DFT results

* Zr4Ag in I4/mmm, neutral Zr-on-Ag antisite, 25-atom cell, Zr-rich: MACE-MPA-0 (machine-learned potential) defect formation energy 0.62 eV
* Mo1 Sn2 in #140, neutral H interstitial, 24-atom cell, Mo-rich: HSE06 (remark: doubtful: it includes the strain energy of another functional's geometry) defect formation energy 0.51 eV
* Ga3 In2 P2 Sb3 in #8, neutral vacant P site (next to 3 Ga and 1 In), 30-atom cell, from the pure elements: r2SCAN (remark: doubtful) defect formation energy 2.48 eV
* KNa2Au3P2 in R-3m, neutral Na vacancy, 32-atom cell, from the pure elements: PBEsol (remark: doubtful) defect formation energy 1.38 eV
* Al1 As1 In1 P1 in #24, neutral vacant P site, 32-atom cell, from the pure elements: PBEsol (remark: doubtful) defect formation energy 3.07 eV
* Cu2ZnGeS2Se2 in Fmm2, neutral Ge vacancy, 32-atom cell, from the pure elements: HSE06 (remark: doubtful: it includes the strain energy of another functional's geometry) defect formation energy 4.55 eV
* Cd2 Hg3 S6 Zn1 in #156, neutral vacant S site (site 5 of 6), 48-atom cell, from the pure elements: r2SCAN defect formation energy 2.09 eV
* TlSbO3 in R-3, neutral O vacancy, 30-atom cell, from the pure elements: BLYP (remark: doubtful: it includes the strain energy of another functional's geometry) defect formation energy 2.54 eV
* Al2 As3 Ga3 Sb2 in #44, neutral vacant Al site (next to 2 As and 2 Sb), 30-atom cell, from the pure elements: PBEsol defect formation energy 2.53 eV
* Al1 Ir1 Mo4 Nb2 in #6, neutral vacant Nb site (site 1 of 2), 32-atom cell, from the pure elements: r2SCAN+SOC (remark: doubtful: it includes the strain energy of another functional's geometry) defect formation energy 3.19 eV
* Cu2 Ga1 Ni1 Sc4 in #166, neutral antisite Ni on the Ga sublattice, 32-atom cell, from the pure elements: MACE-MPA-0 (machine-learned potential) defect formation energy 0.40 eV
* Cs1 Cu2 Sc3 Te6 in #12, neutral antisite Cu on the Sc sublattice (6-fold site), 36-atom cell, from the pure elements: r2SCAN+D3(BJ)-ATM defect formation energy 4.59 eV
* In2 P1 Sr8 in #2, neutral vacant Sr site (7-fold site), 33-atom cell, from the pure elements: HSE06 (remark: doubtful: it includes the strain energy of another functional's geometry) defect formation energy 1.61 eV
* Ca1 H4 O4 P2 in #15, neutral vacant P site, 44-atom cell, from the pure elements: rVV10 defect formation energy 2.26 eV
* Au4 Ga3 La1 in #123, neutral antisite Au on the Ga sublattice (8-fold site), 32-atom cell, from the pure elements: HSE06 (remark: doubtful: it includes the strain energy of another functional's geometry) defect formation energy 0.93 eV
* Sr2PbO4-type cadmium stannate, neutral native Sn interstitial, 28-atom cell, from the pure elements: LDA (remark: doubtful: it includes the strain energy of another functional's geometry) defect formation energy 4.12 eV
* V5Cr in Cmmm, neutral V-on-Cr antisite, 24-atom cell, Cr-rich: PBEsol defect formation energy 0.19 eV
* Ca1 O6 Rh2 in #162, neutral vacant Rh site, 27-atom cell, from the pure elements: MACE-MPA-0 (machine-learned potential) defect formation energy 5.45 eV
* In8 Mg4 Sr1 in #12, neutral native Mg interstitial, 26-atom cell, from the pure elements: r2SCAN+rVV10 defect formation energy 0.95 eV
* Ag5 Cu1 Sc6 in #71, neutral antisite Ag on the Sc sublattice (next to 7 Ag, 1 Cu and 6 Sc), 24-atom cell, from the pure elements: SevenNet-0 (machine-learned potential) defect formation energy 0.20 eV
* Au1 V1 in #129, neutral O interstitial, 32-atom cell, from the pure elements: r2SCAN defect formation energy 1.57 eV
* Ca3 Ga3 Ge1 Pd2 in #157, neutral vacant Ga site, 27-atom cell, from the pure elements: rev-vdW-DF2 (remark: doubtful: it includes the strain energy of another functional's geometry) defect formation energy 1.19 eV
* Mo1 Nb2 Ru1 in #123, neutral vacant Ru site, 32-atom cell, from the pure elements: r2SCAN defect formation energy 2.83 eV
* Cd3 Mg2 Te6 Zn1 in #8, neutral antisite Zn on the Mg sublattice (site 2 of 2), 36-atom cell, from the pure elements: HSE06 (remark: doubtful: it includes the strain energy of another functional's geometry) defect formation energy 0.92 eV
* Ag1 Ca3 S8 Y3 in #166, neutral vacant S site (5-fold site), 30-atom cell, from the pure elements: LDA (remark: doubtful: it includes the strain energy of another functional's geometry) defect formation energy 3.48 eV
* Ge3 N8 Zr3 in #44, neutral Li interstitial, 28-atom cell, from the pure elements: SCAN (remark: doubtful: it includes the strain energy of another functional's geometry) defect formation energy -0.81 eV
* Mo2 Ru3 W1 in #187, neutral vacant Mo site, 54-atom cell, from the pure elements: PET-OMat-S (machine-learned potential) defect formation energy 2.18 eV
* Al3 Au1 Sc2 in #166, neutral C interstitial, 24-atom cell, from the pure elements: BEEF-vdW (remark: doubtful: it includes the strain energy of another functional's geometry) defect formation energy 1.32 eV
* Ga3 In1 Se3 Te1 in #1, neutral vacant Ga site (site 5 of 6), 32-atom cell, from the pure elements: optPBE-vdW (remark: doubtful: it includes the strain energy of another functional's geometry) defect formation energy 2.09 eV
* Fe2 Mn1 Ni1 in #187, neutral vacant Mn site, 36-atom cell, from the pure elements: N12 (remark: doubtful: it includes the strain energy of another functional's geometry) defect formation energy 1.79 eV
* MnCo2Al4 in R-3m, neutral Al interstitial, 42-atom cell, from the pure elements: PBEsol defect formation energy 0.68 eV
* Ti4SiC2As in P-6m2, neutral Si vacancy, 32-atom cell, from the pure elements: PBEsol defect formation energy 2.52 eV